Calculated properties

| crystal | system | theory | remark | result |
|---|---|---|---|---|
| single Ta adatom on the Si-terminated (10-11) surface of C40-TaSi<sub>2</sub> | lowest-energy surface reconstruction found within the (1×1) cell | r2SCAN | this method missed its lab check on pure metals' adatoms; its lowest form is Ta on Si's site plus Si adatom; a lower path may exist | saddle-point energy relative to the unreconstructed defect (across [010]) 1.60 eV |
| amorphous HfO2 with 6.7 OH per nm² | inhibitor layer of 2,2,6,6-tetramethyl-3,5-heptanedione (enol) (bound by Hthd + OH* → C11H19O2* + H2O), 1.19 nm² cell | ωB97M-V//r2SCAN+rVV10 | r2SCAN+rVV10 missed its lab check on layers' densities and losses; one patch of a glass that a learned potential made | saturation coverage (until sites run out or further molecules gain over 1.1 eV less than the first) 1.7 molecules per nm² |